First-principles data

According to r2SCAN+rVV10, the (201) face of tetragonal Hf$_{3}$Ge (P4$_{2}$/n, tetragonal) has a γ$_{surf}$ of 2.4 J m-2.
At the DFT (r2SCAN) level, the (105) surface of BaCo2P2 (I4/mmm) shows a γ$_{surf}$ of 1.0 J m-2.
According to DFT (r2SCAN), the (10-10) surface of NbReSi (P-62m) has a γ$_{surf}$ of 2.7 J m-2.
According to DFT (r2SCAN), the (101) face of tetragonal Hg$_{5}$PdCa (P4/mmm, tetragonal) has a γ$_{surf}$ of 0.6 J m-2.
At the DFT (r2SCAN) level, the (111) face of triclinic erbium selenite (P$\bar{1}$, triclinic) shows a γ$_{surf}$ of 0.4 J m-2.
At the DFT (r2SCAN) level, the (101) face of tetragonal GaNbRh$_{2}$ (I4/mmm, tetragonal) shows a γ$_{surf}$ of 2.3 J m-2.
At the r2SCAN+rVV10 level, the (101) face of tetragonal Sn$_{4}$In$_{8}$Cd$_{3}$OsAs$_{16}$ (I$\bar{4}$m2, tetragonal) shows a γ$_{surf}$ of 0.7 J m-2.
At the DFT (r2SCAN) level, the (02$\bar{2}$1) face of rhombohedral Au$_{31}$AgS$_{16}$ (R$\bar{3}$m, rhombohedral) shows a γ$_{surf}$ of 0.5 J m-2.
At the DFT (r2SCAN) level, the (170) face of orthorhombic WTaB (Cmcm, orthorhombic) shows a γ$_{surf}$ of 3.7 J m-2.
At the DFT (r2SCAN) level, the (001) face of orthorhombic PbNb$_{15}$B$_{16}$ (Cmm2, orthorhombic) shows a γ$_{surf}$ of 2.1 J m-2.
At the r2SCAN+rVV10 level, the (0001) surface of FeSi2 (P6222) (no spin) shows a γ$_{surf}$ of 0.5 J m-2.
At the r2SCAN+U+rVV10 level, the (112) face of tetragonal barium molybdate shows a γ$_{surf}$ of 0.6 J m-2.
According to DFT (r2SCAN), the (0001) face of hexagonal GaSr$_{3}$N$_{3}$ (P6$_{3}$/m, hexagonal) has a γ$_{surf}$ of 0.6 J m-2.
At the DFT (r2SCAN) level, the (001) face of orthorhombic Ag$_{4}$Pd$_{3}$ (Immm, orthorhombic) shows a γ$_{surf}$ of 1.2 J m-2.
According to DFT (r2SCAN), the (102) surface of Zn2GeSiN4 (P21) has a γ$_{surf}$ of 2.0 J m-2.
According to r2SCAN+rVV10, the (10$\bar{1}$7) face of rhombohedral GaCu$_{2}$Sr (R$\bar{3}$m, rhombohedral) has a γ$_{surf}$ of 1.1 J m-2.
According to DFT (r2SCAN), the (11$\bar{2}$0) face of rhombohedral Zn$_{7}$Ca$_{2}$ (R$\bar{3}$m, rhombohedral) has a γ$_{surf}$ of 1.0 J m-2.
At the r2SCAN+rVV10 level, the (33-1) surface of Hg2ZnS3 (Cc) shows a γ$_{surf}$ of 0.5 J m-2.
At the r2SCAN+rVV10 level, the (102) face of tetragonal ordered CdTe$_{0.5}$Se$_{0.25}$S$_{0.25}$ (I$\bar{4}$, tetragonal) shows a γ$_{surf}$ of 0.4 J m-2.
At the DFT (r2SCAN) level, the (010) face of orthorhombic Ni$_{2}$Zr$_{2}$Si$_{3}$ (Cmcm, orthorhombic) (spin-restricted) shows a γ$_{surf}$ of 1.4 J m-2.
According to DFT (r2SCAN), the (20$\bar{2}$1) face of hexagonal GaY$_{3}$N$_{2}$ (P6$_{3}$/mmc, hexagonal) has a γ$_{surf}$ of 1.2 J m-2.
According to r2SCAN+rVV10, the (101) face of monoclinic ordered GeSe$_{0.2}$S$_{0.8}$ (C2/m, monoclinic) has a γ$_{surf}$ of 0.3 J m-2.
According to r2SCAN+rVV10, the (101) surface of CuGa2AsTe2 (I-4m2) (remark: may be polar) has a γ$_{surf}$ of 0.7 J m-2.
At the DFT (r2SCAN) level, the (001) surface of V5SiC2 (Cmcm) shows a γ$_{surf}$ of 2.7 J m-2.